DFT results

sapphire (alumina), hydrogen–calcium defect pair (H$_\text{i}$–Ca$_\text{Al}$), charge +2, spin 1, about C1 symmetry, nucleus: Al with 6 O at 1.80 to 2.12 Å, 5.85 Å from the atom with the most spin; DD-PBE0 on HSE06 geometries (remark: the isotropic part lacks core polarization); ²⁷Al isotropic hyperfine coupling constant: -13.7 MHz; ²⁷Al anisotropic hyperfine constant b (A∥ = a + 2b): 0.34 MHz